Simulation summary

PtSn in No. 221 | r2SCAN | calculated bandgap energy: 0.00 eV; vs experiment: PtSn (B8_1, P63/mmc): band gap = 0 eV (a metal, no gap)
Y3GaO6 in No. 36, (001) biaxial strain, ε = -1% | HSE06+BSE | 589 nm refractive index with excitonic contributions included: 2.053